Simulation summary

compound, space group, system, method, remark, result
quartz (SiO2), P3_221, "sodium in an interstitial position neighboring a substitutional carbon impurity at the silicon site, charge +1, C1 symmetry, local vibrational mode: the highest of 5, in a phonon gap", r2SCAN, "its lab check passed, but had no case like this", ν_harm 1022 cm-1; harmonic frequency with ¹³C substituted for ¹²C at the defect C atom 1016 cm-1; harmonic frequency with ¹⁸O substituted for ¹⁶O at a nearby O site 1009 cm-1
Si(110) with adsorbed H covering the rest of the surface, -, "band of the umbrella of CH3 bonded to Si (one mode per cell) at the reacting site before the step SiH2CH3* → SiH* + CH4(g) (at two bonded surface atoms (Si-SiH2CH3 and Si-H)), cell covering 1.3 square nanometres", PBEsol, -, ν̃_harm 1204 cm-1